According to PBE0-D3(BJ), the gas-phase reaction LaCp2H → LaCp2 + H has a La-H internuclear distance to the outgoing ligand in the undissociated reactant of 2.107 Å, a total Wiberg-Mayer bond order to the leaving ligand of 0.85, a relaxed force constant of the dissociating bond of 92 N/m, a net Bader charge on the leaving group in the reactant of -0.61 e and an electronic dissociation energy to frozen fragments of 285 kJ/mol.